Computed values

Task: estimate the r2SCAN ΔSCF on r2SCAN+rVV10 geometries result for an O atom (in C9H24N3O3Zr; bonded to 2 O) of the adsorbed product of the step O-Zr(NEtMe)3* + O3 → O-Zr(NEtMe)2(NMeCHMe-OOOH)* (earlier: Zr(NEtMe)4 binds at O-H and loses NEtMe as HNEtMe) on α-cristobalite SiO2(101) surface with 4.9 single silanol groups per nm² (coverage = 0.61/nm2) (remark: its lab check passed, but had no case like this; the product may have lower forms; less sure, as electrons probably drifted into a level that the hole pulls down).
Answer: binding energy Eb of the oxygen 1s level with respect to the vacuum level of the surface without adsorbates (calibrated to one measured line) 540.23 eV, O 1s relative binding energy (substrate line set to zero) 2.26 eV and screening component of the substrate-referenced oxygen 1s binding-energy shift -0.93 eV